Calculated properties

formula & space group & case & method & remark & result \\
\hline
InGaZnO4 & P2/m & Al on Zn's site next to a vacancy of In, Ga and Zn ordered in rows, charge -1, spin 1/2, on the In site with 6 O at a mean 2.19 Å, about Cs symmetry, nucleus: Ga with 5 O at 1.87 to 2.17 Å, 3.7 Å from the atom with the most spin, mean of 2 alike & HSE & the isotropic part lacks core polarization & principal ⁶⁹Ga hyperfine value (smallest in size) -2.09 MHz; principal ⁶⁹Ga hyperfine value (middle in size) -3.16 MHz; principal ⁶⁹Ga hyperfine value (largest in size) -3.26 MHz \\
SiO$_2$ glass of ordinary density modelled by the bond-switching method & - & reaction Si-O + NH3 → Si-NH2 + H-O of one molecule with one Si-O bond, for one 1.63 Å Si–O bond chosen for its low-energy transition state, attacked Si coordinated by 4 O, leaving O by 2 Si, Si–O–Si angle 131° & PBE0-D3(BJ) on r²SCAN+rVV10 geometries & the glass is a bond-switching model & calculated gap of the cell at Γ (before the molecule comes) 8.31 eV; calculated gap of the cell at Γ (with the molecule beside it, before it reacts) 7.80 eV; calculated gap of the cell at Γ (at the transition state) 6.90 eV; calculated gap of the cell at Γ (in the product) 6.59 eV \\